Within PBEsol, Sn15C (Amm2) is found to have a density of electronic states g(E) within roughly 0.4 eV on either side of the Fermi level of 0.197 states/eV per atom. SnGeBi4Te8 (C2/m) was studied in PBEsol, where its density of electronic states g(E) within roughly 0.4 eV on either side of the Fermi level equals 0.448 states/eV per atom. Co3Pd2 (I4/mmm) (AFM, alternating (110) planes) was studied in PBEsol, where its density of electronic states g(E) within roughly 0.4 eV on either side of the Fermi level equals 2.059 states/eV per atom, its highest spin magnetic moment among all atomic sites equals 1.442 μ_B and its ΔE vs. the FM-initialized calculation equals 272.6 meV per Co atom. Within PBEsol, Te (Pm-3m) is found to have a density of electronic states g(E) within roughly 0.4 eV on either side of the Fermi level of 0.553 states/eV per atom. Within RPBE, Ru2CoNiSi8 (R3m) is found to have a density of electronic states g(E) within roughly 0.4 eV on either side of the Fermi level of 0.363 states/eV per atom. Within PBE+D3(BJ), HfNbSn2S8 (Cm) is found to have a density of electronic states g(E) within roughly 0.4 eV on either side of the Fermi level of 0.215 states/eV per atom. Hf3NbO8 (P-4m2) was studied in WC (remark: doubtful), where its density of electronic states g(E) within roughly 0.4 eV on either side of the Fermi level equals 0.259 states/eV per atom. In2TeP (Ama2) was studied in WC, where its density of electronic states g(E) within roughly 0.4 eV on either side of the Fermi level equals 0.314 states/eV per atom. Within r²SCAN, ordered NiP0.5As0.5 (Amm2) (ordered Amm2 structure with 61% unlike-atom pairs) is found to have a density of electronic states g(E) within roughly 0.4 eV on either side of the Fermi level of 0.464 states/eV per atom. Al4ZrC4 (P-3m1) (at 8 GPa) was studied in r²SCAN, where its density of electronic states g(E) within roughly 0.4 eV on either side of the Fermi level equals 0.106 states/eV per atom. Nb4AlC3 (P6_3/mmc) (uniaxially strained by -0.75% along [1-100]) was studied in PBE, where its density of electronic states g(E) within roughly 0.4 eV on either side of the Fermi level equals 0.284 states/eV per atom. Within PBEsol, CoZnO2 (Cm) (-3% equibiaxial strain in (001)) (remark: doubtful) is found to have a density of electronic states g(E) within roughly 0.4 eV on either side of the Fermi level of 0.442 states/eV per atom. Within PBEsol, V4AlC3 MAX phase ((0001)-plane biaxial strain: +4.5%, cell clamped out of plane) is found to have a density of electronic states g(E) within roughly 0.4 eV on either side of the Fermi level of 0.570 states/eV per atom. Within LDA, PtPdSi2 (P2_1/m) is found to have a density of electronic states g(E) within roughly 0.4 eV on either side of the Fermi level of 0.260 states/eV per atom. RuPtAg2Al8 (C2) was studied in r²SCAN, where its density of electronic states g(E) within roughly 0.4 eV on either side of the Fermi level equals 0.422 states/eV per atom. HfSi (Pnma) (cell parameters taken from TiSi) was studied in PBE, where its density of electronic states g(E) within roughly 0.4 eV on either side of the Fermi level equals 0.224 states/eV per atom. Within PW91, Nb8Al2C3N3 (P-3m1) is found to have a density of electronic states g(E) within roughly 0.4 eV on either side of the Fermi level of 0.408 states/eV per atom. Within PBEsol, Pt3Ni5Si4 (P3m1) ((10-10)-plane biaxial strain: +2.25%, cell clamped out of plane) is found to have a density of electronic states g(E) within roughly 0.4 eV on either side of the Fermi level of 0.431 states/eV per atom, a strain energy E_s of 13.00 meV per atom and a mean biaxial stress (tension positive) of 7.348 GPa. MgVPBr (P4/mmm) was studied in PBEsol (remark: doubtful), where its density of electronic states g(E) within roughly 0.4 eV on either side of the Fermi level equals 0.697 states/eV per atom. Within PBEsol, K2Ni3SbO8 (R-3m) is found to have a density of electronic states g(E) within roughly 0.4 eV on either side of the Fermi level of 0.438 states/eV per atom, an electron spin polarization in an energy window around E_F of 70.55 % and a highest spin magnetic moment among all atomic sites of 0.691 μ_B. Within r²SCAN, ZrTa6C7 (R-3m) (at 16 GPa) is found to have a density of electronic states g(E) within roughly 0.4 eV on either side of the Fermi level of 0.268 states/eV per atom. Mo3HfS8 (P-6m2) was studied in r²SCAN+rVV10, where its density of electronic states g(E) within roughly 0.4 eV on either side of the Fermi level equals 0.103 states/eV per atom. Within PBE, InAl3NAs3 (Cm) is found to have a density of electronic states g(E) within roughly 0.4 eV on either side of the Fermi level of 0.055 states/eV per atom. Ru2Ir3Si10 (I4/mmm) was studied in WC, where its density of electronic states g(E) within roughly 0.4 eV on either side of the Fermi level equals 0.458 states/eV per atom.